According to a collision-limit estimate on ωB97M-V//PBE0-D3(BJ), the gas-phase reaction BiH2(NHMe) → BiH2 + NHMe (remark: not checked against measurements) has a maximum possible log10 k∞ at 200 °C, k∞ in s⁻¹ of -2.0, a maximum possible log10 k∞ at 300 °C, k∞ in s⁻¹ of 1.5 and a maximum possible log10 k∞ at 400 °C, k∞ in s⁻¹ of 3.9.

According to ωB97M-V//PBE0-D3(BJ), the gas-phase reaction SnCl4(thf) → SnCl4 + THF (thf: tetrahydrofuran) (remark: not checked against measurements) has a BDE_298 of 54.4 kJ/mol, a Δ_rG (298 K, 1 bar) of 7 kJ/mol, a Δ_rG (500 K, 1 bar) of -26 kJ/mol and a Δ_rG (700 K, 1 bar) of -59 kJ/mol.

At the one-shot HSE06 on r2SCAN+rVV10 orbitals and geometries level, a free-standing (11-20) film of 5 cation layers cut from α (corundum, R-3c) Ga2O3 (indexed on a 5.0 × 5.0 × 13.4 Å cell, bare) (remark: not checked against measurements) shows a surface energy γ (mean of both faces) of 1.42 J m-2, an energy relative to the bulk β (C2/m) phase of 414.8 meV per cation and an energy of the crystal that it was cut from relative to the bulk β (C2/m) phase of 72.4 meV per cation.

At the r2SCAN+rVV10 level, P42/nmc-phase ZrO₂ whose cation sites are 3.12% Ba and whose O sites are 1.56% vacant, the vacancies compensating the dopant (ε_xx = ε_yy = -2% referred to the polar phase's (001) plane, this phase's own lowest-energy orientation, one SQS realization, Zr₃₁BaO₆₃) shows a mean BEC of Ba of 2.83 e, a mean BEC of Zr of 5.42 e and a mean BEC of O of -2.71 e.

At the r2SCAN with HSE06 band edges + a polaron self-interaction correction level, hydrogen substituting for oxygen (HO) in ferroelectric LiTaO₃ (remark: this method missed its lab check on levels) shows an E_ZPL (hole capture, initial charge 0) of 4.74 eV, a reorganisation energy λ for hole capture by a centre of charge 0 of 0.86 eV, a mean energy of the phonons coupled to hole capture by a centre of charge 0 of 90 meV, a HR factor S, lower limit (h⁺ capture, charge state 0) of 9.6, a classical barrier height E_b for nonradiative h⁺ capture at q = 0 of 4.39 eV and a spectral width of the emission at room temperature (h⁺ capture, initial q = 0) of 0.67 eV.

According to PBEsol ΔSCF on r2SCAN+rVV10 geometries, an N atom (bonded to 2 C and Hf, and to Mo of the surface) of intact adsorbed Hf(NMe2)4 on Mo(110), with half a layer of O in threefold hollows (2×1) (coverage 0.89 per nm²) (remark: its lab check passed, but had no case like this; partly dissociated, with a bond stretched by over 18%; at best metastable, as a reacted form is lower) has an E_B(N 1s) (E_F = 0, calibrated to one experimental line) of 398.37 eV.

At the DFT (r2SCAN) level, wurtzite AlN with Lu on 8.33% of the cation sites ((0001) film at +3% biaxial strain, one quasi-random Al44Lu4N48 cell) (remark: not checked against measurements) shows a v_L along c at constant D of 8.91 km/s.

According to transition-state theory on rev-vdW-DF2//r2SCAN+rVV10, HCOOH adsorbed on bare TiN(100) (1.16 nm² cell, gas at 10 Pa) (remark: not checked against measurements) has a log10 of the fractional coverage of physisorbed or chemisorbed intact molecules in equilibrium with the gas at 250 °C, not counting reactions of -3.2.

At the hybrid DFT (HSE06) level, N-doped tetragonal (P42/nmc) Hf₀.₅Zr₀.₅O₂ with N on 9.38% of anion sites and charge-compensating O vacancies on 4.69% of O sites (fully relaxed, single Hf₁₆Zr₁₆O₅₅N₆ SQS) (remark: not checked against measurements) shows an orientationally averaged ε_∞ of 4.85.

According to scalar-relativistic r2SCAN, the Y + Ag system (two neutral atoms in free space) (lowest-energy spin-unrestricted solution found) has a number of unpaired electrons (n_α − n_β) at r = 0.9 Å of 2, a number of unpaired electrons (n_α − n_β) at r = 1 Å of 2, a number of unpaired electrons (n_α − n_β) at r = 1.1 Å of 2, a number of unpaired electrons (n_α − n_β) at r = 1.2 Å of 2, a number of unpaired electrons (n_α − n_β) at r = 1.3 Å of 2 and a number of unpaired electrons (n_α − n_β) at r = 1.4 Å of 2.

At the harmonic transition-state theory on rev-vdW-DF2 level, the reaction Cu(hfac)(vtms)* → Cu(vtms)* + hfac* on Cu(111) (hfac: hexafluoroacetylacetonate, vtms: vinyltrimethylsilane, SiC5H12) (remark: this method missed its lab check on barriers) shows a log10 of the rate constant of the forward reaction in s⁻¹ at 200 °C of 10.7, a log10 of the rate constant of the forward reaction in s⁻¹ at 300 °C of 11.3, a log10 of the rate constant of the forward reaction in s⁻¹ at 400 °C of 11.7 and a log10 of the reactive sticking probability at 300 °C of 0.0.

According to r2SCAN-D4//ωB97X-D3(BJ), dissociative ionization of gaseous SeO(OH) by electron impact to give SeO + OH⁺ + 2 e⁻ (remark: not checked against measurements) has a 0 K thermochemical threshold energy of 15.53 eV.

At the ωB97X-D3(BJ) level, the transition state of the gas-phase ligand exchange Pt(MeCp)(CH3)3 + Al(CH3)2Cl → Pt(MeCp)(CH3)2Cl + Al(CH3)3 (singlet path, step 2 of 2) shows a r(Pt–C) of the scissile bond of 3.75 Å, a bond order (Mayer) of the Pt–C bond broken on going from reactants to products of 0.00, a r(Al–Cl) of the scissile bond of 2.35 Å, a bond order (Mayer) of the Al–Cl bond broken on going from reactants to products of 0.56, a distance between the Pt and Cl atoms that become bonded in the reaction of 2.42 Å and a Mayer bond order of the Pt–Cl bond formed in the reaction of 0.46.

At the B2GP-PLYP-D3(BJ)//ωB97X-D3(BJ) level, the gas-phase DI channel e⁻ + NCl₂Br → 2e⁻ + NClBr⁺ + Cl (remark: not checked against measurements) shows a 0 K thermochemical threshold energy of 11.20 eV.

At the RPBE level, W (space group Im-3m) (under [100] uniaxial compressive stress) shows a compressive load per unit instantaneous area at 10.9% axial shortening of 44.7 GPa, a compressive load per unit instantaneous area at 12% axial shortening of 43.4 GPa and a compressive load per unit instantaneous area at 14% axial shortening of 33.4 GPa.

According to HSE06 on r2SCAN geometries, an In atom (bonded to 6 O; 3.41 Å from the defect) at an O vacancy (charge +2; the missing O was bonded to 4 In; nearest metals In at 2.0 Å, In at 2.1 Å, In at 2.3 Å, In at 2.6 Å and In at 3.4 Å) in amorphous In-Zn oxide (In:Zn = 2:1) (remark: such values missed their lab check, which had only other elements; a learned potential made the glass) has a ¹¹⁵In NMR quadrupolar coupling parameter C_Q of 216 MHz.

According to TASK on r2SCAN geometries, the 3C polytype of SiC (F-43m) with arsenic substituting for 3.12% of the silicon at a dopant density of 1.5×10²¹ cm⁻³ (periodic dopants in charge state q = 0, undoped lattice parameters from r2SCAN, w/o SOC) (remark: not checked against measurements) has a ΔE_V on doping (host-core aligned) of -0.056 eV, a Bloch spectral weight of the VB edge of 100 %, an As share of the VB edge of 0.6 %, a CBM energy of the doped crystal relative to the pristine CBM, after alignment at the host cores of -0.090 eV, a retained spectral weight at the conduction band minimum (CBM) of 100 % and a fraction of the conduction band edge state on arsenic of 3.9 %.

At the optB88-vdW//rev-vdW-DF2 level, PtF₂ on the Si-terminated PtSi(011) surface (axes b < a < c) (remark: the same calculation in rev-vdW-DF2 missed its lab check on binding energies; some starts fell apart, so it may be short-lived) shows a ΔG_ads (harmonic approximation, 200 °C, 10 Pa) of -2.30 eV, a ΔG_ads (harmonic approximation, 300 °C, 10 Pa) of -2.07 eV and a ΔG_ads (harmonic approximation, 400 °C, 10 Pa) of -1.83 eV.

At the DFT (r2SCAN) level, H_O (one H on an O site) in amorphous In-Ga-Zn oxide with In:Ga:Zn = 1:4:1 (charge: 0, H–Ga bonds: 1.65 Å and 1.88 Å, nearest O to H: 2.63 Å) (remark: a learned potential made the glass) shows a Bader atomic charge of H of -0.43 e.

At the DFT (r2SCAN) level, an O atom (neighbours Ga at 1.83 Å (which has 4 O), Zn at 1.94 Å (4 O), In at 2.18 Å (5 O)) in amorphous multicomponent oxide with In, Ga and Zn cations in a mole ratio of 1:3:6 (quenched, defect-free, sample ID 3) (remark: not checked against measurements; a learned potential made the glass) shows an O 1s binding energy shift in the initial-state approximation, relative to the O mean in the pristine film of -0.09 eV.

According to r2SCAN+rVV10//rev-vdW-DF2, the reaction H2O* → OH* + H* on Ru(0001) (remark: not checked against measurements) has a Δ_rE for separately adsorbed species of -0.62 eV.

According to transition-state theory on r2SCAN+rVV10, the reaction [C2H3O2]* + Ru(tmm)(CO)3 → [C2H3O2]Ru(tmm)(CO)2* + CO (Ru(tmm)(CO)3 = tricarbonyl(trimethylenemethane)ruthenium) at a full inhibitor layer of acetic acid (bound by AcOH + OH* → C2H3O2* + H2O; 3.4 per nm²) on a-WO₃ with 4.1 OH/nm² (W native oxide model) (1.46 nm² surface unit cell, gas-phase pressure of 10 Pa) (remark: not checked against measurements; an unconfirmed saddle; one patch of a glass that a learned potential made; with estimated vibrations) has a base-10 logarithm of the Arrhenius A factor for reaction from the adsorbed precursor state in s⁻¹ at 250 °C of 13.0 and a log10 of the rate constant from the adsorbed state in s⁻¹ at 250 °C of -5.3.

According to PBE0-D3(BJ), the gas-phase reaction Ga(iBu)3 → GaH(iBu)2 + Me2C=CH2 (remark: the same calculation in ωB97M-V missed its lab check) has a ΔH‡_298K for a single step of 122.3 kJ/mol and a one-step entropy change on activation at 298 K and 1 bar of -9 J/(mol K).

According to hybrid DFT (HSE06), O vacancy near the amorphous SiO₂/amorphous InGaZnO₄ interface (1.6 Å into the a-SiO₂ from interface 1) (remark: one site in one model; shallow levels aren't counted) has a charge state stable throughout the band gap of amorphous InGaZnO₄ of 2 e.